Calculated properties

With rev-vdW-DF2, we obtain for Co(CO)3(NO) adsorbed on the H-precovered (12.8 nm⁻²), Co/Si-terminated CoSi(100) surface (1.17 nm² cell) (remark: the layer rearranges into a higher form than its reference, and a lower one may exist; an adsorbed state may be short-lived; it may split as it lands) a minimum adsorbate–surface Co–Si distance of 2.34 Å, a shortest adsorbate-surface Co-Co bond length of 2.60 Å, a minimum adsorbate–surface C–Co distance of 1.83 Å, a minimum adsorbate–surface N–Si distance of 1.85 Å, a minimum adsorbate–surface N–Co distance of 1.93 Å and a minimum adsorbate–surface O–Si distance of 1.83 Å.